Computed values

r2SCAN gives NbRh (Pmma) (-2% uniaxial deformation along [010]) (remark: doubtful) an elastic strain energy of 6.897 meV/atom.

r2SCAN+D3(BJ) gives Al$_{2}$PAs (R3m) (biaxial ε$_{∥}$ = -0.5%, (0001) plane) an elastic strain energy of 0.656 meV/atom and an average in-plane stress (tensile positive) of -0.966 GPa.

PET-OMat-S (machine-learned potential) predicts that hexagonal Na3Sb (P63/mmc) (+1% uniaxial strain along [1-100]) has an elastic strain energy of 0.290 meV/atom and a uniaxial normal stress (compression negative) of 0.309 GPa.

SevenNet-l3i5+D3(BJ) (machine-learned potential) gives InAl$_{3}$As$_{4}$ (Cm) (+2% uniaxial deformation along [001]) an elastic strain energy of 2.348 meV/atom and a uniaxial normal stress (compression negative) of 1.565 GPa.

PET-OMat-S (machine-learned potential) predicts that Hf2ZrSiO8 (I-4m2) (+1.5% biaxial strain in the (001) plane, other dimensions held) has an elastic strain energy of 7.012 meV/atom and an average in-plane stress (tensile positive) of 5.921 GPa.

PET-OMat-S+D3(BJ) (machine-learned potential) gives Mo$_{4}$SSe$_{7}$ (Cm) (+1.6% [010] uniaxial strain, lateral dimensions fixed) an elastic strain energy of 2.702 meV/atom and a uniaxial normal stress (compression negative) of 2.697 GPa.

MACE-MPA-0 (machine-learned potential) predicts that Y$_{2}$InGaO$_{6}$ (P$\bar{6}$m2) (+2% [11$\bar{2}$0] uniaxial strain, lateral dimensions fixed) has an elastic strain energy of 3.678 meV/atom and a uniaxial normal stress (compression negative) of 4.210 GPa.

PET-OMat-S (machine-learned potential) gives Ru$_{5}$Rh (Pmm2) (biaxial ε$_{∥}$ = +2%, (001) plane) an elastic strain energy of 19.88 meV/atom and an average in-plane stress (tensile positive) of 11.12 GPa.

MACE-MPA-0 (machine-learned potential) gives MoFeNi$_{2}$ (Pmmm) ((001) in-plane biaxial strain of +3%, no out-of-plane cell relaxation) an elastic strain energy of 29.45 meV/atom and an average in-plane stress (tensile positive) of 12.02 GPa.

EAM (force field) predicts that FeCoPd (P3m1) (-2% uniaxial deformation along [0001]) has an elastic strain energy of 3.509 meV/atom and a uniaxial normal stress (compression negative) of -4.410 GPa.

TPSS predicts that aluminum antimonide ((001) in-plane biaxial strain of +1.6%, no out-of-plane cell relaxation) has an elastic strain energy of 5.281 meV/atom and an average in-plane stress (tensile positive) of 1.746 GPa.

PBE predicts that chalcopyrite copper gallium telluride (+0.75% uniaxial deformation along [001]) has an elastic strain energy of 0.206 meV/atom and a uniaxial normal stress (compression negative) of 0.331 GPa.